{"formula": "RbCsTeF₆", "sg": "P3", "case": "neutral F-site vacancy (2-fold site), periodic cell with 27 atoms", "xc": "r2SCAN+D4", "calculated E_LUMO − E_HOMO [eV]": 1.472}
{"formula": "Al₇AgCa₂", "sg": "C222", "case": "Zn substituting for Al (site 4 of 5), 1 of 21 replaced", "xc": "DFT (LDA)", "remark": "doubtful: it includes the strain energy of another functional's geometry", "substitutional energy [eV]": -0.30}
{"formula": "Al₅Ir₄Nb", "sg": "P4/mmm", "xc": "DFT (r2SCAN)", "lattice parameter a [Å]": 2.961, "c-axis lattice parameter [Å]": 16.03}
{"formula": "cassiterite (SnO₂)", "case": "Te substituting for Sn, 1 of 8 replaced", "observed": "SnO2 (P42/mnm): band gap 3.5 eV (n-type electrode)", "xc": "mTASK", "calculated largest eigenvalue gap in the neighborhood of the Fermi level [eV]": 1.635, "calculated E_LUMO − E_HOMO [eV]": 1.635}
{"formula": "Mg₃Ca₅C₁₆", "sg": "Fmmm", "xc": "hybrid DFT (HSE06)", "mass density [g cm⁻³]": 2.054, "⟨dNN⟩ [Å]": 1.623, "lattice parameter a [Å]": 10.49, "b-axis lattice constant [Å]": 11.41, "c-axis lattice parameter [Å]": 12.58, "average distance from Mg to its 2 nearest neighbors [Å]": 2.175}
{"formula": "AlLaBi₂O₆", "sg": "R3", "xc": "DFT-PBEsol", "average volume per atom [Å^3/atom]": 14.2}
{"formula": "TaNbMo2", "sg": "Cmm2", "case": "(010) surface, 11.4 Å film", "xc": "DFT (r2SCAN)", "⟨dNN⟩ [Å]": 2.718, "film thickness t from the outermost nuclear positions [Å]": 9.274, "shortest interatomic contact [Å]": 2.670}
{"formula": "ordered TiSe₀.₅S₂.₅", "sg": "Pm", "xc": "MVS", "remark": "doubtful", "mh* (harmonic average over directions) [mₑ]": 0.831}
{"formula": "WTi₂B₂(100) slab", "sg": "P4/mbm", "case": "9.0 Å thick film", "xc": "DFT-PBEsol", "electronic density of states near the Fermi level (within about 0.2 eV) [states/eV per atom]": 0.631}
{"formula": "Pd₂ZrLa", "case": "(110)-oriented film, film thickness ~7 Å, plane indexed on the ordered lattice, Lu replacing the outermost La atoms", "xc": "SCAN+rVV10", "work function Φ [eV]": 3.70}
{"formula": "RhSc₅Mg₄", "sg": "P4/mmm", "xc": "DFT-PBEsol", "average volume per atom [Å^3/atom]": 21.5}
{"formula": "Pt₃Se₄Te₂", "case": "2D slab", "xc": "DFT (r2SCAN)", "lattice parameter a [Å]": 3.800, "b-axis lattice constant [Å]": 19.73, "thickness excluding van der Waals radii [Å]": 2.863}
{"formula": "stannite CdAg₂GeSe₄(100) slab", "case": "5.9 Å thick film", "xc": "hybrid DFT (HSE06)", "⟨dNN⟩ [Å]": 2.412, "film thickness t from the outermost nuclear positions [Å]": 5.841, "shortest interatomic contact [Å]": 2.284}
{"formula": "ZrTiSiGe", "sg": "Pm", "case": "neutral Ti vacancy (7-fold site), 32-atom cell, from the pure elements", "xc": "PET-MAD-S 1.6 (machine-learned potential)", "defect formation enthalpy ΔHf [eV]": 2.57}
{"formula": "ZnNi₂Y₃", "sg": "P4/mmm", "xc": "OFR2", "electronic density of states near the Fermi level (within about 0.4 eV) [states/eV per atom]": 0.684}
{"formula": "ordered Sn₀.₅Ge₀.₅S₀.₅Se₀.₅", "sg": "P2₁/m", "case": "2D slab, 2-layer", "xc": "HSE06@PBE", "calculated minimum direct energy gap [eV]": 1.620}